optB88-vdW//rev-vdW-DF2 run on an adlayer of NO on Rh(100), 1.16 nm² cell finished: mean adsorption energy per adsorbate (negative if bound) (0.9 per nm²) = -2.69 eV, mean adsorption energy per adsorbate (negative if bound) (3.4 per nm²) = -2.70 eV, mean adsorption energy per adsorbate (negative if bound) (5.2 per nm²) = -2.66 eV, mean adsorption energy per adsorbate (negative if bound) (6.9 per nm²) = -2.65 eV, mean adsorption energy per adsorbate (negative if bound) (8.6 per nm²) = -2.61 eV, mean adsorption energy per adsorbate (negative if bound) (10.3 per nm²) = -2.54 eV
rev-vdW-DF2 run on CH2CHCHCH2 overlayer on Ir(100), slab cell with a surface area of 1.19 nm² finished: mean adsorption energy per adsorbate (negative if bound) (0.8 per nm²) = -3.05 eV, mean adsorption energy per adsorbate (negative if bound) (1.7 per nm²) = -3.02 eV, mean adsorption energy per adsorbate (negative if bound) (2.5 per nm²) = -2.92 eV, mean adsorption energy per adsorbate (negative if bound) (3.4 per nm²) = -2.85 eV
r²SCAN+rVV10//rev-vdW-DF2 run on an adlayer of N(CH3)3 on Al/Cu-terminated η2-CuAl(001) (axes b < c < a), 1.23 nm² cell (remark: not checked against measurements) finished: mean adsorption energy per adsorbate (negative if bound) (0.8 per nm²) = -1.38 eV, mean adsorption energy per adsorbate (negative if bound) (1.6 per nm²) = -1.32 eV, mean adsorption energy per adsorbate (negative if bound) (2.4 per nm²) = -1.22 eV
RPBE//rev-vdW-DF2 run on adsorbed layer of NH3 on Al-terminated NiAl(100), slab cell with a surface area of 1.0 nm² (remark: not checked against measurements) finished: mean adsorption energy per adsorbate (negative if bound) (7.0 per nm²) = -0.39 eV, mean adsorption energy per adsorbate (negative if bound) (8.0 per nm²) = -0.26 eV
r²SCAN+rVV10//rev-vdW-DF2 run on an adlayer of NO on Al-terminated D023-ZrAl3(110), 1.47 nm² cell (remark: not checked against measurements; at best metastable in rev-vdW-DF2; may be too high, as it was run without spin) finished: mean adsorption energy per adsorbate (negative if bound) (0.7 per nm²) = -3.19 eV, mean adsorption energy per adsorbate (negative if bound) (2.7 per nm²) = -3.03 eV
optB88-vdW//rev-vdW-DF2 run on adlayer of dmbd on Al/Ru-terminated RuAl(110), 1.01 nm² cell, dmbd: 2,3-dimethylbutadiene (remark: not checked against measurements; a forced packing, past saturation) finished: mean adsorption energy per adsorbate (negative if bound) (3.9 per nm²) = -0.72 eV
rev-vdW-DF2 run on CO/θ-CuAl2(101) (Al/Cu-terminated), slab cell with a surface area of 1.41 nm² (remark: not checked against measurements; at best metastable in rev-vdW-DF2; a forced packing, past saturation) finished: mean adsorption energy per adsorbate (negative if bound) (15.6 per nm²) = -0.50 eV